Simulation summary

compound & symmetry & system & theory & remark & result \\
\hline
uncovered β-Si3N4(0001) & - & reaction Hf(NMe2)3* → Hf(NMe2)2* + NMe2* (further dissociation; following Hf(NMe2)4 → Hf(NMe2)3* + NMe2*; the grafted Hf is bonded to one N of the surface), surface supercell of 1.50 nm² & RPBE//r2SCAN+rVV10 & not checked against measurements; a lower path may exist; other bonds change too & energy barrier from a local minimum to a saddle point, largest along the path 2.81 eV \\
α-quartz SiO2 & P3221 & C on O's site next to N on O's site, in its lowest form at each charge & r2SCAN meta-GGA & not checked against measurements & (+/0) donor level above the valence band 2.59 eV \\
HfO2(-111) (monoclinic, hydroxylated, 2.3 terminal OH nm⁻² + 2.3 bridging OH nm⁻²) & - & C atom (in C8H13HfO; bonded to 3 H and C) of the adsorbed product of the step O-H* + Hf(MeCp)2Me(OMe) → O-Hf(MeCp)Me(OMe)* + MeCpH, at a coverage of 0.76/nm² & r2SCAN ΔSCF on r2SCAN+rVV10 geometries & not checked against measurements; the product may have lower forms & core-level C 1s binding-energy shift (relative to C bonded to 3 H and C in gaseous Hf(MeCp)2Me(OMe)) -0.34 eV; initial-state part of the C 1s shift (relative to C bonded to 3 H and C in gaseous Hf(MeCp)2Me(OMe)) 0.46 eV \\
splitting of surface-bound Al(CH3)2Cl into surface-bound Al(CH3)2 and Cl on the Al/Rh-terminated (110) face of RhAl already carrying 15.8 adsorbed rhodium atoms per square nanometer & - & A = 1.01 nm² & harmonic transition-state theory on RPBE//rev-vdW-DF2 & an adsorbed state may be short-lived; it may split as it lands; may be too fast, as any rise to the separated fragments isn't counted & log10 k_fwd (s⁻¹) at 200 °C 10.6; log10 k_fwd (s⁻¹) at 300 °C 10.8; log10 k_fwd (s⁻¹) at 400 °C 11.1 \\
heavily hafnium-doped GaAs (F-43m, 1.4×10²¹ dopant atoms/cm³ on 6.25% of the gallium sites) & - & periodic dopants in the neutral charge state, lattice vectors of the r2SCAN-relaxed undoped host & r2SCAN meta-GGA & not checked against measurements & calculated band gap change due to dopant-induced lattice strain alone -0.138 eV \\
surface reaction HF(a) → F(a) + H(a) over Al-terminated Al3Ta(110) precovered by F at 17.2 per nm² & - & A = 1.4 nm² & r2SCAN+rVV10//rev-vdW-DF2 & the same calculation in rev-vdW-DF2 missed its lab check on clean surfaces' barriers; the surface itself rearranges; the layer rearranges into a lower form than its reference; the layer has a lower arrangement that the search missed; counts from the reactant's rearranged layer; the top may be too high, as its layer is in a higher form than the reactant's; may include a further rebuilding of the surface; the layer is metastable & forward barrier E_a,fwd, referenced to the adsorbed reactant 1.34 eV; reverse barrier referenced to the products adsorbed separately 2.51 eV \\
second intermediate in the aqueous cleavage of the Si-Si bond of SiHF-Si on an edge of a ten-atom cage cut from silicon and capped with H, as on a (100) face (a cluster model of silicon) by HF2⁻ with NH4⁺ & - & 3 further explicit waters, etchant at 1 mol/L, its parts already together, associative path; at this point: with the bond broken and a new group on the center & ωB97M-V/SMD//B3LYP-D4 & - & IAO-derived charge of the silicon center 1.36 e; IAO partial charge of the leaving silicon atom -0.40 e \\
isolated Pd adatom at the A-type step (square microfacet) of Au(111) & - & - & transition-state theory on r2SCAN+rVV10 & this method missed its lab check on barriers; only a scale, as the barrier is under 3 kT & terrace hopping rate per path at 400 °C 1.1e+11 s⁻¹ \\
reaction Rh(EtCp)(chd)* → Rh(cyclo[C(CHCH3)CHCHCHCH])(chd)* + H* on Rh(100) & - & chd: 1,3-cyclohexadiene & harmonic transition-state theory on RPBE//rev-vdW-DF2 & the reactant is unbound in this method, so this means little & log10 k_fwd (s⁻¹) at 200 °C 9.8; log10 k_fwd (s⁻¹) at 300 °C 10.3; log10 k_fwd (s⁻¹) at 400 °C 10.7 \\
amorphous indium-gallium oxide (2:1 In:Ga) & - & In atom (bonded to 5 O; 2.62 Å from the defect) at interstitial H (charge +1; as a hydroxyl; nearest metals In at 2.6 Å, Ga at 2.6 Å, In at 2.7 Å, In at 2.8 Å and In at 3.5 Å) & HSE06 on r2SCAN geometries & such values missed their lab check, which had only other elements; a learned potential made the glass & QCC C_Q for In-115 321 MHz \\
Ge(100)-(2×1), with one H on each dimer atom & - & recoil ejection of H from the surface, kick 25° from the outward normal at a random open azimuth to the H atom, which has 1 H-Ge bond to the surface and is outermost, 1.28 nm² cell at 0 K & r2SCAN molecular dynamics & not checked against measurements & residual outward E_k of escaped H (est., E_recoil = 3.262 eV) 0.02 eV; residual outward E_k of escaped H (est., E_recoil = 3.441 eV) 0.16 eV; residual outward E_k of escaped H (est., E_recoil = 5.208 eV) 1.61 eV \\
ceria (CeO2) & Fm-3m & Ag on Ce's site & r2SCAN with HSE06 band edges & less sure for a partly filled d or f shell; r2SCAN misplaces the host's 4f levels; the host's gap may be too narrow & (4+/−) transition level above the valence band 1.08 eV; (4+/−) transition level below the conduction band 2.55 eV \\